DFT results

formula  system  theory  remark  log10(kd/s⁻¹) for desorption at 200 °C  log10(kd/s⁻¹) for desorption at 300 °C  log10(kd/s⁻¹) for desorption at 400 °C
CH3I adsorbed on Si-terminated tetragonal MoSi2(112)  -  detailed balance with unit sticking on rev-vdW-DF2  this method missed its lab check on binding energies  9.8  10.6  11.1
cyclo-CH2CH2CH2CHCH adsorbed on Ru(10-11)  -  detailed balance with unit sticking on r2SCAN+rVV10//rev-vdW-DF2  the same calculation in rev-vdW-DF2 missed its lab check on binding energies  -4.6  -0.7  2.0
CH3CHNCH3 adsorbed on Al-terminated θ-CuAl2(001)  -  detailed balance with unit sticking on r2SCAN+rVV10//rev-vdW-DF2  the same calculation in rev-vdW-DF2 missed its lab check on binding energies  -6.7  -2.3  0.7
cyclo[CH2CH2CH2CH2CH2CH2CH2CH2] ring adsorbed on Si-terminated PtSi(011) (b < a < c setting)  -  detailed balance with unit sticking on optB88-vdW//rev-vdW-DF2  the same calculation in rev-vdW-DF2 missed its lab check on binding energies  9.1  10.3  11.1
adsorbed SiH2I2 on Si-terminated TaSi2(10-12)  -  detailed balance with unit sticking on r2SCAN+rVV10//rev-vdW-DF2  the same calculation in rev-vdW-DF2 missed its lab check on binding energies; some starts fell apart, so it may be short-lived  5.1  7.1  8.4
Rh(CH2CHCH2)(CO)2 on Al/Rh-terminated RhAl(110)  -  detailed balance with unit sticking on rev-vdW-DF2  this method missed its lab check on binding energies  -12.1  -6.8  -3.1
Ir(CH2CHCHCH2)Cp adsorbed on Ir(211)  -  detailed balance with unit sticking on optB88-vdW//rev-vdW-DF2  the same calculation in rev-vdW-DF2 missed its lab check on binding energies  -27.0  -19.0  -13.4
POF3 on Rh(211)  -  detailed balance with unit sticking on optB88-vdW//rev-vdW-DF2  the same calculation in rev-vdW-DF2 missed its lab check on binding energies; some starts fell apart, so it may be short-lived  7.6  9.2  10.2
C(CH2CH3)(SiH3)CHCHCHCH ring adsorbed on Ni/Si-terminated NiSi(111)  -  detailed balance with unit sticking on r2SCAN+rVV10//rev-vdW-DF2  the same calculation in rev-vdW-DF2 missed its lab check on binding energies; some starts fell apart, so it may be short-lived  -2.1  1.7  4.3
CpH adsorbed on Al/Sc-terminated Al3Sc(111)  -  detailed balance with unit sticking on rev-vdW-DF2  this method missed its lab check on binding energies  5.1  7.3  8.8
AlF on Mo(321)  -  detailed balance with unit sticking on optB88-vdW//rev-vdW-DF2  the same calculation in rev-vdW-DF2 missed its lab check on binding energies  -15.3  -9.9  -6.2
CpH adsorbed on Si-terminated Mo3Si(110)  -  detailed balance with unit sticking on optB88-vdW//rev-vdW-DF2  the same calculation in rev-vdW-DF2 missed its lab check on binding energies  5.7  7.9  9.5
SiCl4* on Si-terminated TiSi(210) (cell axes b < c < a)  -  detailed balance with unit sticking on optB88-vdW//rev-vdW-DF2  the same calculation in rev-vdW-DF2 missed its lab check on binding energies  9.4  10.4  11.1
N2* on mixed Ru/Si-terminated RuSi(110) (CsCl structure)  -  detailed balance with unit sticking on optB88-vdW//rev-vdW-DF2  the same calculation in rev-vdW-DF2 missed its lab check on binding energies  10.4  11.2  11.7
CH2CHCCH on Al/Co-terminated CoAl(110)  -  detailed balance with unit sticking on optB88-vdW//rev-vdW-DF2  the same calculation in rev-vdW-DF2 missed its lab check on binding energies  -11.0  -5.7  -2.0
SiCl2F2 adsorbed on Si-terminated C54-TiSi2(111)  -  detailed balance with unit sticking on rev-vdW-DF2  this method missed its lab check on binding energies  13.3  13.7  13.9
NO on Si-terminated tetragonal WSi2(112)  -  detailed balance with unit sticking on rev-vdW-DF2  this method missed its lab check on binding energies; the surface itself rearranges  -10.5  -5.7  -2.3
Al(N(CH3)2)2(dmap) adsorbed on Al/Ni-terminated NiAl(110)  dmap: 1-dimethylamino-2-propoxide  detailed balance with unit sticking on r2SCAN+rVV10//rev-vdW-DF2  the same calculation in rev-vdW-DF2 missed its lab check on binding energies  -6.5  -1.7  1.6
N(CH3)3 on Ni-terminated δ-Ni2Si(100), axes b < a < c  -  detailed balance with unit sticking on RPBE//rev-vdW-DF2  the same calculation in rev-vdW-DF2 missed its lab check on binding energies  11.6  12.5  13.0
RhCp(CO)2 adsorbed on Si-terminated MnP-type RhSi(011) (axes b < a < c)  -  detailed balance with unit sticking on optB88-vdW//rev-vdW-DF2  the same calculation in rev-vdW-DF2 missed its lab check on binding energies; some starts fell apart, so it may be short-lived  -2.5  1.1  3.6
adsorbed SiH3N(C(CH3)(NCH3))(CH3) on the (111) surface of copper  -  detailed balance with unit sticking on optB88-vdW//rev-vdW-DF2  the same calculation in rev-vdW-DF2 missed its lab check on binding energies; some starts fell apart, so it may be short-lived  10.7  12.2  13.2
adsorbed MoF4 on Si-terminated Mo5Si3(110)  -  detailed balance with unit sticking on optB88-vdW//rev-vdW-DF2  the same calculation in rev-vdW-DF2 missed its lab check on binding energies  -8.1  -3.4  -0.1
adsorbed Si3H8 on Si-terminated NiSi2(111)  -  detailed balance with unit sticking on rev-vdW-DF2  this method missed its lab check on binding energies  11.4  12.2  12.8
SiF2I2 on Co/Si-terminated CoSi(100)  -  detailed balance with unit sticking on optB88-vdW//rev-vdW-DF2  the same calculation in rev-vdW-DF2 missed its lab check on binding energies  4.1  6.3  7.8